Simulation summary

| Formula | Symmetry | Method | Remark | Result |
|---|---|---|---|---|
| AuPt2Ca2 | No. 71 | DFT (r2SCAN) | - | C11 171 GPa; C12 113 GPa; C13 46.3 GPa; C22 157 GPa; C23 56.0 GPa; C33 126 GPa |
| Mn6WV5 | No. 65 | DFT (r2SCAN) | - | 3d-projected local density of states at the Fermi level per eV per vanadium atom 0.68; 5d-projected local density of states at the Fermi level per eV per tungsten atom 0.79; 3d-projected local density of states at the Fermi level per eV per manganese atom 0.43 |
| CoY2Sb | No. 11 | DFT (r2SCAN) | - | theoretical fundamental gap including spin–orbit effects 0.00 eV |
| Au2LaGeSi | No. 107 | DFT (r2SCAN) | - | λ at the reflectance dip 730 nm; dip reflectivity R_dip 50 % |
| SnIn3Rb3O8 | No. 166 | DFT (r2SCAN) | - | splitting of the top two valence bands 0.00 eV |
| Np2LiKCl8 | No. 2 | r2SCAN+U | - | average volume per atom 30.4 A^3/atom |
| Ga3RhHf4 | No. 25 | DFT (r2SCAN) | - | 5d-projected local density of states at the Fermi level per eV per hafnium atom 0.72; 4d-projected local density of states at the Fermi level per eV per rhodium atom 0.31; 4s-projected local density of states at the Fermi level per eV per gallium atom 0.009; 4p-projected local density of states at the Fermi level per eV per gallium atom 0.20 |
| C5H2BrI2N | Pnma | r2SCAN+rVV10 | - | n(C 2p) per atom summed over filled states 2.6; DOS-weighted average of E − E_VBM over occupied C 2p states -5.05 eV; n(H 1s) per atom summed over filled states 0.7; DOS-weighted average of E − E_VBM over occupied H 1s states -5.93 eV; n(N 2p) per atom summed over filled states 3.4; DOS-weighted average of E − E_VBM over occupied N 2p states -3.59 eV |
| V3C | Cmcm | DFT (r2SCAN) | - | n(V 3d) per atom summed over filled states 3.9; centroid of the occupied V 3d PDOS (E_F = 0) -1.93 eV; n(C 2p) per atom summed over filled states 3.5; centroid of the occupied C 2p PDOS (E_F = 0) -4.31 eV |
| Fr2CrAs2 | Ibam | r2SCAN+rVV10 | - | maximum ρλ over the transport axes 206 ×10⁻¹⁶ Ω m²; transport spin polarization P_t 100 % |
| MnCrTaTi | No. 216 | DFT (r2SCAN) | metallic, and in good metals electrons carry most of the heat | Pugh's ratio B/G 2.20; longitudinal acoustic velocity 5.36 km/s; transverse wave speed c_T 2.85 km/s; Debye velocity 3.19 km/s; characteristic Debye temperature Θ 392 K; κ_L,min 1.0 W/m-K |
| SrSiB2O6 | No. 148 | DFT (r2SCAN) | - | boron electric field gradient (V_zz) 2.86 ×10²¹ V/m²; B-site field-gradient asymmetry parameter 0.00; B NQCC (absolute value) 2.80 MHz; highest-frequency B NQR line 1.40 MHz; oxygen electric field gradient (V_zz) 8.41 ×10²¹ V/m²; O-site field-gradient asymmetry parameter 0.86 |